Within AM05, gadolinium iron borate (GdFe3(BO3)4) (space group R32, no. 155) (remark: in its own antiferromagnetic order) is found to have a total magnetic moment per atom of 0.00 μB per atom. perovskite NaOsO3 was studied in GGA-PBEsol, where its elastic tensor component C33 equals 262 GPa, its elastic tensor component C44 equals 67.4 GPa and its elastic tensor component C66 equals 72.3 GPa.